Computed values

| crystal | symmetry | system | theory | remark | result |
|---|---|---|---|---|---|
| bare Cu2O(111) | - | reaction InMe3 → InMe2* + Me* (dissociative adsorption), 1.24 nm² cell | rev-vdW-DF2//r2SCAN+rVV10 | r2SCAN+rVV10 missed its lab check on barriers; a lower path may exist; the reference surface relaxed to a lower form; the surface rearranged as it relaxed | TS energy relative to isolated reactants -1.38 eV; activation barrier for the reverse reaction 0.33 eV |
| (101) surface of α-cristobalite SiO2 with 4.9 Q³ silanols/nm² | - | band of the Si-O stretch of OH bonded to Hf and Si (mixed with the motion of the slab's own bonds; bend of OH bonded to Si; 2 modes per cell) at the reacting site after the step O-HfCl3* + N2H4 → O-HfCl2(NHNH2)* + HCl (earlier: HfCl4 binds at O-H and loses Cl as HCl), cell area 1.6 nm² | rev-vdW-DF2 | the product may have lower forms | average length of the stretching bonds 1.684 angstrom |
| amorphous In-Ga oxide (In:Ga = 1:2) | - | O atom (bonded to 1 In and 2 Ga; 2.87 Å from the defect) at an O vacancy with one H 2.3 Å away (charge -1; as H on metal; the missing O was bonded to 1 In and 3 Ga; the metals nearest to the vacant site are Ga at 1.6 Å, Ga at 1.7 Å, Ga at 2.3 Å, In at 2.7 Å and Ga at 3.3 Å) | r2SCAN meta-GGA | not checked against measurements; a learned potential made the glass; metals trap two of the electrons, and in HSE06 such forms are almost never as stable as charge +1; without the cell's charged background, about 0.2 eV higher per unit of positive charge; with the core hole its sign may differ | ΔE_B(O 1s, initial state) with respect to the pristine-film O average -0.29 eV; ΔE_B(O 1s, initial state) with respect to the same site in the defect-free cell -0.05 eV |
| aluminium nitride | - | (Hf(Al)–Hf(Al)) defect complex, charge +1, spin 1/2, about Cs symmetry, nucleus: N with 3 Al at 1.88 to 1.89 Å and 1 Hf at 2.08 Å, 2.08 Å from the atom with the most spin, mean of 2 alike | r2SCAN on HSE06 geometries | - | ¹⁴N nuclear quadrupole coupling constant -0.93 MHz; net spin within the atom's Voronoi cell 0.033 electrons |
| elemental ruthenium | P63/mmc, #194 | Cu_Ru-B_i pair, separated by 4.49 Å, 1 host atom adjacent to both, 6 Ru around B, 96-site supercell | RPBE on rescaled r2SCAN geometries | not checked against measurements | E_b (positive if bound) 0.035 eV |
| non-crystalline Ga-Zn oxide of metal composition Ga:Zn = 2:1 | - | O atom (bonded to 3 Ga; 3.80 Å from the defect) at interstitial H (charge -1; as a hydroxyl; nearest metals Ga at 2.4 Å, Ga at 2.6 Å, Ga at 2.9 Å, Zn at 3.0 Å and Ga at 3.1 Å) | r2SCAN meta-GGA | such values missed their lab check; a learned potential made the glass; metals trap two of the electrons | C_Q (e²qQ/h) of ¹⁷O 5.86 MHz; EFG tensor asymmetry 0.28 |
| Re migration along the Σ5 (310)[001] symmetric tilt grain boundary in fcc Ir | - | - | r2SCAN meta-GGA | this method missed its lab check | energy of Re in the substitutional position above its ground-state configuration there 0.00 eV; energy of the Re–vacancy complex on Ir sites above the most stable Re configuration there 1.43 eV; excess energy of interstitial or interstitialcy Re over the most favorable Re state there 1.89 eV |
| lead zirconate titanate 50/50 | R3m, #160 | point defect Ag(Zr) | r2SCAN meta-GGA | this charge state isn't settled | QTAIM charge of the Ag atom with the defect in the -1 charge state 1.22 e |
| aluminium arsenide | - | (C(As)–O(As)) defect complex, charge 0, atom: Al with 1 C at 1.94 Å and 2 As at 2.45 Å, 1.9 Å from the defect | HSE06 ΔSCF on r2SCAN geometries | such values missed their lab check, which had only other elements; one k-point can split like atoms by about 0.3 eV | Al 2p core-electron binding energy shift (ΔCEBE) relative to the pristine lattice 0.59 eV |
| aqueous oxidation of the Si-Sb bond of SiH2(OH)-SbH2 (a cluster model of antimony-doped silicon) by peracetic acid | - | microsolvated by 3 additional H2O, c(etchant) = 1 mol/L, oxidation in multiple steps | ωB97M-V/C-PCM//B3LYP-D4 | this method missed its lab check | Gibbs energy of the addition intermediate at 25 °C measured from the isolated reactants 90.3 kJ/mol; Gibbs free energy of TS2 relative to separated reactants (Sb–O formation, Si–Sb cleavage, O–O cleavage and 2 H transfers, 25 °C) 94.8 kJ/mol |
| H diffusion along the coincidence interface of Mo(001) with TiN(001) | - | 8:9 lattice match, 45° rotation, strains of -0.7% and -0.7% in TiN | GGA-PBEsol | the same calculation in r2SCAN missed its lab check; an idealized interface | energy of H in the substitutional position above its ground-state configuration there 0.44 eV; energy of the H interstitial relative to the lowest-energy H configuration there 0.00 eV |
| h-boron nitride | - | (Al(B)–B(N)) defect complex, at the measured lattice, charge +3, spin 1/2, about Cs symmetry, nucleus: N with 3 B at 1.52 Å and 1 Al at 1.98 Å, 4.0 Å from the atom with the most spin | HSE06 hybrid DFT | - | N_p↑ − N_p↓ in the atom's PAW sphere 0.013 electrons |
| Si(110)-H surface | - | reaction H* + H* → H2(g) (recombinative desorption) at two top atoms that face each other across a trough (Si-H and Si-H), 1.25 nm² surface cell | transition-state theory on RPBE//r2SCAN+rVV10 | r2SCAN+rVV10 missed its lab check on barriers | decadic logarithm of the kinetic constant for passing over the barrier, k in s⁻¹, at 400 °C -2.4; decadic logarithm of the kinetic constant for passing over the barrier, k in s⁻¹, at 600 °C 1.5; decadic logarithm of the kinetic constant for passing over the barrier, k in s⁻¹, at 800 °C 4.0; decadic logarithm of the kinetic constant for passing over the barrier, k in s⁻¹, at 1000 °C 5.7 |
| adsorbed CH2C(CH)NH → adsorbed CH2C(CH)N + adsorbed H on θ-CuAl2(101) with Al/Cu termination | - | - | RPBE//rev-vdW-DF2 | not checked against measurements; a pose that displaces a surface atom is lower | energy of reaction with all species adsorbed separately -0.13 eV |
| Al(acac)Cl adsorbed on Al/Cu-terminated η2-CuAl(001) (axes b < c < a) | - | acac: acetylacetonate | optB88-vdW//rev-vdW-DF2 | the same calculation in rev-vdW-DF2 missed its lab check | formation energy E_f with respect to solid aluminum and gaseous CH4, H2O, HCl and H2 -0.31 eV |
| the first transition state in the aqueous cleavage of the Zr-O bond of Zr(OH)2F-OZr(OH)3 (a cluster model of ZrO2) by H2O2 (keeping its O-O bond) | - | 3 further explicit waters, etchant at 1 mol/L, a path on which the metal first binds the new group; at this point: Zr-O forms | B3LYP-D4/C-PCM | - | internuclear distance of the scissile Zr–O bond to the leaving group 1.972 angstrom; imaginary-mode frequency ν_i (magnitude) 110 cm-1; forming Zr–O bond distance 3.135 angstrom; ∠(incoming group···central atom–leaving group) 76 ° |
| F on O's site in amorphous Ga-Zn oxide (Ga:Zn = 5:1) | - | at an O site originally bonded to Ga at 1.85 Å, Ga at 1.86 Å, Ga at 1.96 Å | HISS | a learned potential made the glass; not checked against measurements; one site in one model; one of its charges may have a lower form; may include the glass's own relaxation; includes a lasting rearrangement of the glass | charge-state transition level (+/-) under the CBM -0.02 eV |
| ZB ZnO containing 8.33% sodium and 8.33% yttrium (cation basis) | - | fully relaxed, single Zn40Na4Y4O48 SQS | r2SCAN+rVV10 | - | Zn effective coordination number 4.0; mean bond length around Zn 1.969 angstrom; Y effective coordination number 4.1; mean bond length around Y 2.149 angstrom; Na effective coordination number 3.9; mean bond length around Na 2.238 angstrom |
| hydroxylated m-HfO2 (-111) bearing 2.3 on-top and 2.3 bridge-bonded OH/nm², after replacement of OH by F at 4.6/nm² | - | one impact of a neutral 25 eV Ar atom, along the normal, straight-in line passing 1.81 Å from O (z = −0.2 Å) and 0.91 Å from O (z = −1.0 Å), z from the top, slab at 0 K, depth convention positive below the host's highest atom | r2SCAN molecular dynamics | one trajectory, not a mean | projectile nearest-neighbour distance after 1.2 fs 3.71 angstrom; projectile nearest-neighbour distance after 7.1 fs 3.23 angstrom; projectile nearest-neighbour distance after 13 fs 2.81 angstrom; projectile nearest-neighbour distance after 18.9 fs 2.50 angstrom; projectile nearest-neighbour distance after 24.9 fs 2.11 angstrom; projectile nearest-neighbour distance after 32.8 fs 1.76 angstrom |
| wolfram | Im-3m, #229 | ledge along [1-11] on the (110)-oriented surface, single-layer height, without reconstruction | LDA on rescaled PBEsol geometries | not checked against measurements; not resolved from the numerical error | step-step interaction coefficient A (energy per unit length A/w², terrace width w) -97 meV Å |
| carbon | Fd-3m, #227 | (As(C)–C(i)) defect complex, charge +2, spin 1/2, about Cs symmetry, nucleus: As with 4 C at 1.78 to 1.82 Å, part of the defect, 2.35 Å from the atom with the most spin | r2SCAN on HSE06 geometries | - | ⁷⁵As nuclear quadrupole coupling constant 40.1 MHz; net spin within the atom's Voronoi cell 0.012 electrons |
| B- and P-doped silica glass with B:P:Si = 3:2:14 (simulated as Si28B6P4O75) | - | reaction B-O + CH3OH → B-OCH3 + H-O of one molecule with one B-O bond, at one 1.37 Å bond of the attacked BO3 unit, selected for low transition-state energy, the leaving O bridging 1 B and 1 Si at an angle of 125° | PBE0-D3(BJ) on r2SCAN+rVV10 geometries | not checked against measurements; the glass is a bond-switching model | relative energy ΔE of the reactant complex (free gas + empty glass = 0) -0.59 eV |
| (2×1)-reconstructed Si0.5Ge0.5(100) surface with each dimer atom terminated by one hydrogen atom | - | etch step (*Si)GeF3 + HF(g) → *SiH + GeF4(g) (HF breaking the last Ge-Si back bond; once the site has reacted with 2 HF), Ge center with bond distances of 1.73, 1.75 and 1.75 Å to F and 2.39 Å to Si before reaction, 2.39 Å bond cleaved, 1.22 nm² simulation cell | r2SCAN+rVV10 | may include the relief of strain in an etched pit; one random arrangement of the alloy | ZPVE term in ΔE_r (sep. reactants → sep. products) 0.00 eV |
| a single F adatom on monolayer 1T-PtSe2 | - | - | GGA-PBEsol | the same calculation in r2SCAN+rVV10 missed its lab check on barriers | lowest hopping diffusion barrier 0.242 eV |
| single Cu adatom on 1.5%-biaxially-tensile-strained monolayer WS2 | - | - | transition-state theory on r2SCAN+rVV10 | this method missed its lab check on barriers | jump rate per path along the easiest diffusion direction at 25 °C 1.6e+08 s⁻¹; jump rate per path along the easiest diffusion direction at 100 °C 1.2e+09 s⁻¹; jump rate per path along the easiest diffusion direction at 250 °C 1.3e+10 s⁻¹; jump rate per path along the easiest diffusion direction at 400 °C 4.7e+10 s⁻¹ |
| a-InGaZnO (In:Ga:Zn = 2:3:1) | - | Ga atom (bonded to 4 O; 3.71 Å from the defect) at an O vacancy (charge 0; the missing O was bonded to 2 In and 1 Ga; nearest metals Ga at 1.5 Å, In at 2.4 Å, In at 2.5 Å, Zn at 2.9 Å and Ga at 2.9 Å) | r2SCAN meta-GGA | such values missed their lab check; a learned potential made the glass | ⁷¹Ga C_Q 20.1 MHz; EFG tensor asymmetry 0.28 |
| reaction Rh(C2H4)2(Cp)* → Rh(C2H4)2* + (Cp)* on Rh(211) precovered with 7.9 O per nm² | - | surface cell area 1.78 nm² | harmonic transition-state theory on rev-vdW-DF2 | this method missed its lab check on clean surfaces' barriers; the layer rearranges into a higher form than its reference, and a lower one may exist; only an estimate, as no saddle converged; may be too fast, as any rise to the separated fragments isn't counted | log10 of the reactive sticking probability at 300 °C, assuming no blocking by the layer 0.0 |
| bare WC(0001), ending in W | - | ordered monolayer of the thiol C6H6S (R-SH → RS* + ½ H2, R = phenyl), surface density 3.9 molecules per nm², 2 in each cell | optB88-vdW on rev-vdW-DF2 geometries | not checked against measurements; a ring has leant over, and binds through its carbons | ΔE_rxn per molecule (vs uncoated surface + gas, negative if favourable) -2.93 eV |
| Zn2SnO4 (P4122) with Cl at 1.5×10²¹ cm⁻³ on 3.12% of O sites | - | periodic array of neutral dopants, site beside 3 Zn and 1 Sn, at the undoped r2SCAN lattice, a competing form, moved to the site beside 2 Zn and 2 Sn, site symmetry 1 | r2SCAN meta-GGA | not checked against measurements | energy relative to the preferred form with site symmetry 1 0.41 eV; average first-shell distance around chlorine 2.498 angstrom; d_min(Cl–NN) 2.359 angstrom; longest Cl nearest-neighbor bond length 2.587 angstrom; Cl off-center displacement 0.38 angstrom |
| gas-phase dissociative electron attachment e⁻ + WO2(OtBu)2 → WO(OtBu)2 + O⁻ | - | - | PBE0-D3(BJ)//ωB97X-D3(BJ) | not checked against measurements | 0 K thermochemical threshold energy 5.58 eV |
| hydroxylated rutile SnO2(110) slab, 4.7 terminal OH and 4.7 μ-OH per nm² | - | surface O atom (bonded to H and Sn, and to In of the adsorbate; 0.1 Å above the adsorbate-free surface's top heavy atom; one of 2 alike) beside the adsorbed product of the step O-H* + O-InMe2* → (O)2InMe* + CH4 (earlier: InMe3 binds at O-H and loses Me as CH4), surface coverage 0.78 nm⁻² | r2SCAN ΔSCF on r2SCAN+rVV10 geometries | its lab check passed, but had no case like this; the product may have lower forms | O 1s binding energy (referenced to the vacuum level of the adsorbate-free surface, calibrated to one measured line) 537.18 eV; XPS chemical shift of O 1s from the substrate component 1.18 eV; initial-state term of ΔE_B(O 1s) relative to the substrate line 0.22 eV; final-state term of ΔE_B(O 1s) relative to the substrate peak 0.96 eV |
| O vacancy with added H and F near the interface of orthorhombic Hf0.5Zr0.5O2(100) on amorphous SiO2 | - | 0.7 Å from interface 1, on the orthorhombic Hf0.5Zr0.5O2 side | r2SCAN meta-GGA | one site in one model; its depth differs with its charge; the same calculation in HSE06 missed its lab check | (+2/0) charge transition level above the VBM of orthorhombic Hf0.5Zr0.5O2 3.43 eV; (0/-2) charge transition level above the VBM of orthorhombic Hf0.5Zr0.5O2 4.38 eV |